Calculated properties

ilmenite-type MgGeO₃ by r2SCAN meta-GGA => electron Fröhlich coupling constant 1.51, electron polaron binding energy 133 meV, m*_pol (electron) 0.48 m₀, mean polar LO phonon energy 86 meV
CdSeO₃ (space group Pnma) by r2SCAN meta-GGA => electron Fröhlich coupling constant 2.62, electron polaron binding energy 120 meV, m*_pol (electron) 1.3 m₀, hole Fröhlich coupling constant 4.93, stabilisation energy of the hole polaron 235 meV, m_pol (holes) 12 m₀
Y₂BaSi₂O₇F₂ (space group P1̄) by r2SCAN meta-GGA => electron Fröhlich coupling constant 3.43, electron polaron binding energy 210 meV, m*_pol (electron) 1.9 m₀, hole Fröhlich coupling constant 12.3, mean polar LO phonon energy 58 meV
KOH (space group P2₁/c) by r2SCAN meta-GGA => electron Fröhlich coupling constant 3.67, electron polaron binding energy 162 meV, m*_pol (electron) 1.1 m₀, hole Fröhlich coupling constant 9.83, mean polar LO phonon energy 42 meV
Ba₃P₆O₆N₈ (space group P3̄) by r2SCAN meta-GGA => electron Fröhlich coupling constant 3.54, electron polaron binding energy 195 meV, m*_pol (electron) 2.4 m₀, hole Fröhlich coupling constant 4.80, stabilisation energy of the hole polaron 259 meV, mean polar LO phonon energy 53 meV
BaSrMgBi2 (space group Cmc21) by r²SCAN+rVV10 and r²SCAN => electron Fröhlich coupling constant 0.699, electron polaron binding energy 11 meV, m*_pol (electron) 0.32 m₀, hole Fröhlich coupling constant 0.689, stabilisation energy of the hole polaron 11 meV, m_pol (holes) 0.30 m₀
ZnMgSeS (space group R3m) by r2SCAN meta-GGA => electron Fröhlich coupling constant 0.585, electron polaron binding energy 24 meV, m*_pol (electron) 0.20 m₀, hole Fröhlich coupling constant 1.24, stabilisation energy of the hole polaron 51 meV, m_pol (holes) 1.0 m₀
Ca₃Na₂Si₃O₁₀ (space group C2/c) by r2SCAN meta-GGA => electron Fröhlich coupling constant 2.42, electron polaron binding energy 164 meV, m*_pol (electron) 0.79 m₀, mean polar LO phonon energy 66 meV
CaBe(PO4)F (space group P21/c) by r2SCAN meta-GGA => electron Fröhlich coupling constant 2.84, electron polaron binding energy 209 meV, m*_pol (electron) 1.1 m₀, hole Fröhlich coupling constant 11.0, mean polar LO phonon energy 71 meV
RbSF5 (space group Pnma) by r2SCAN meta-GGA => electron Fröhlich coupling constant 8.06, hole Fröhlich coupling constant 21.7, mean polar LO phonon energy 39 meV
wolframite-type MgMoO4 (space group P2/c) by r2SCAN meta-GGA => electron Fröhlich coupling constant 3.02, electron polaron binding energy 245 meV, m*_pol (electron) 3.9 m₀, mean polar LO phonon energy 78 meV
NbBO4 (space group I41/amd) by r2SCAN meta-GGA => electron Fröhlich coupling constant 3.54, hole Fröhlich coupling constant 2.08, stabilisation energy of the hole polaron 210 meV, m_pol (holes) 3.0 m₀, mean polar LO phonon energy 98 meV